Simulation summary

Crystal  Space group  Case  Method  Remark  Formation energy relative to that of off-center B on V's site [eV]  ΔE_f relative to the most stable B site (V-rich limit set by E_f = 0 for a native defect) [eV]  ΔE_f relative to the most stable B site (Si-rich limit set by E_f = 0 for a native defect) [eV]  Relative formation energy of B (most stable site = 0) at chemical potentials midway between the two limits [eV]
VSi2  P6222  interstitial B next to a vacancy of V, in a hole beside the vacant site  PBEsol  not checked against measurements  -0.62  4.12  0.00  1.47